Computed values

Compound	Symmetry	System	Theory	Remark	EA [eV]
ZnTlGaO4	R3m	(11-20) surface, 5.1 Å film	GGA-PBEsol	-	5.18
2H-WSSe	P6_3mc, no. 186	two-dimensional structure, 1 layer	DFT-LDA	doubtful	4.34
PtSTe	-	two-dimensional structure	GGA-PBEsol	doubtful	5.38
rhombohedral YOF	-	(0001) facet, 18.8 Å film	LAK	-	1.45